First-principles data

TPSS gives N(C) (next to 6 Ta) in ordered Ta0.5Nb0.5C (R-3m) (6.25% N) a density of states within about 0.4 eV of the Fermi level of 0.330 states/eV per atom.
r²SCAN gives NaAg2TlSe2 (P-3m1) a volume of 24.4 Å³ per atom.
GGA-PBEsol predicts that the (110) surface of VRh (P4/mmm) (21.0 Å film) has a density of states within about 0.2 eV of the Fermi level of 1.098 states/eV per atom.
AM05 gives a (100) slab of AuAg (Pmma) (11.9 Å film) a density of states within about 0.2 eV of the Fermi level of 0.301 states/eV per atom.
DFT-LDA gives a sheet of HfZrS3Se (C2/m) (1 layer) a theoretical smallest direct gap of 0.745 eV.
GGA-PBEsol predicts that Pd6Au4MgAl (Amm2) has a density of states within about 0.4 eV of the Fermi level of 0.350 states/eV per atom and an energy of mixing from Pd3Au2Al and Pd3Au2Mg in the Cmmm structure of -1.826 meV/atom.
GGA-PBEsol gives V3Rh2 (Fmmm) a theoretical band gap of 0.00 eV.
HSE predicts that Mg4Pd3In (P4/mmm) has a density of states within about 0.4 eV of the Fermi level of 0.291 states/eV per atom.
HSE predicts that a (010) slab of ordered Ga0.5Al0.5As0.5Sb0.5 (Cm) (10.6 Å film) has a work function of 4.48 eV.
r²SCAN predicts that a (0001) slab of TaRh3 (P6_3/mmc) (6.6 Å film) has a surface energy of 2.53 J/m².
MACE-MPA-0 (machine-learned potential) gives a (100) slab of MoIr2 (Pnma) (7.1 Å film) a surface energy of 2.82 J/m².
r²SCAN gives I(Te) (next to 5 Ba and 1 Ca) in ordered Ba0.75Ca0.25Te (Cmmm) (1 in 16) a lattice constant a of 9.758 Å, a lattice constant b of 13.82 Å, a lattice constant c of 4.871 Å, a mean distance from the doped site to its 6 nearest neighbours of 3.575 Å and a change in volume per atom of -0.261 %.
r²SCAN gives Ta3Pt (Pm-3n) an energy of formation of -0.46 eV per atom.
optB88-vdW gives Ti4PdZn (P4/mmm) a theoretical band gap of 0.00 eV.
GGA-PBEsol predicts that P substituting for Se (next to 3 Cd and 1 Hg) in Cd2Hg2SSe3 (R3m) (1 in 12) has a theoretical gap between filled and empty levels of 0.000 eV.
HSE predicts that Zn substituting for Cu (next to 8 Al, 1 Cu and 5 Ir) in Ir2Ni3Cu3Al8 (P4mm) (1 in 6) has a density of states within about 0.4 eV of the Fermi level of 0.252 states/eV per atom.